carbon disulfide in P4_2/mnm ((001)-plane biaxial strain: +0.75%) was studied in vdW-DF, where its minimum optical phonon frequency ω_min at the Γ point (imaginary modes negative) equals 64.10 cm^-1.